DFT results

orthorhombic GeHfPt (space group #62) was studied in PET-MAD-S 1.6 (machine-learned potential), where its shear modulus (Hill average) equals 62.99 GPa, its Young's modulus (Hill average) equals 167.8 GPa, its Poisson's ratio (Hill average) equals 0.332, its longitudinal speed of sound in a polycrystal equals 4.126 km/s, its transverse speed of sound in a polycrystal equals 2.069 km/s and its elastic Debye temperature equals 269.9 K.

monoclinic Fe3Ni (space group #10) (+1% uniaxial strain along [100]) was studied in SevenNet-l3i5 (machine-learned potential), where its energy relative to the unstrained cell equals 0.885 meV/atom and its uniaxial stress, positive in tension equals 2.354 GPa.